DFT results

1. CaMn2O4 (P21/c): r2SCAN+U calculated density 4.10 g cm⁻³ [measured: CaMn2O4 (marokite, Pbcm): density = 4.64 g/cm³ (single crystal)]